rev-vdW-DF2 run on 5-layer stack of WSe2 in AbA BcB CaC BcB AbA stacking, bottom-up stacking notation, uppercase anions (remark: not checked against measurements) finished: mean electrostatic potential at the atomic positions in layer 2 referenced to that in layer 1 (bottom layer counted first) = -42.7 mV, mean electrostatic potential at the atomic positions in layer 3 referenced to that in layer 2 (bottom layer counted first) = -51.4 mV, mean electrostatic potential at the atomic positions in layer 4 referenced to that in layer 3 (bottom layer counted first) = 51.4 mV, mean electrostatic potential at the atomic positions in layer 5 referenced to that in layer 4 (bottom layer counted first) = 42.7 mV
DFT (LDA) run on 4-layer stack of BN in Ab Ba Ac Ca stacking, bottom-up stacking notation, uppercase anions (remark: not checked against measurements) finished: mean electrostatic potential at the atomic positions in layer 2 referenced to that in layer 1 (bottom layer counted first) = 19.5 mV, mean electrostatic potential at the atomic positions in layer 3 referenced to that in layer 2 (bottom layer counted first) = 143.2 mV, mean electrostatic potential at the atomic positions in layer 4 referenced to that in layer 3 (bottom layer counted first) = -12.8 mV
optB86b-vdW run on few-layer WS2 (N = 3) in the AbA CaC AbA configuration, bottom-up stacking notation, uppercase anions (remark: not checked against measurements) finished: mean electrostatic potential at the atomic positions in layer 2 referenced to that in layer 1 (bottom layer counted first) = 63.4 mV, mean electrostatic potential at the atomic positions in layer 3 referenced to that in layer 2 (bottom layer counted first) = -63.4 mV